Calculated properties

Formula, System, Method, "Q_Bader(Gd), mean [e]", "Q_Bader(Hf), mean [e]", "Q_Bader(Zr), mean [e]", "Q_Bader(O), mean [e]"
polar orthorhombic (Pca21) Hf0.5Zr0.5O2 with Gd on 6.25% of the cation sites and compensating vacancies on 1.56% of the O sites, "(111) film at +3% biaxial strain, one quasi-random Hf15Zr15Gd2O63 cell", r2SCAN+rVV10, 2.21, 2.73, 2.69, -1.36